First-principles data

Q: What does optB88-vdW give for orthorhombic YRhPt [Imma]?
A: The average volume per atom is 18 Å^3/atom.

Task: estimate the DFT (r2SCAN) result for CsPbO6I [P312] (at 10 GPa).
Answer: average volume per atom 16 Å^3/atom

Q: What does WC give for orthorhombic Cd<sub>5</sub>Se<sub>3</sub>Te<sub>2</sub> [Immm]?
A: The average volume per atom is 24 Å^3/atom.

Q: What does DFT (r2SCAN) give for TaNi2Al3 [P4/mmm]?
A: The average volume per atom is 13 Å^3/atom.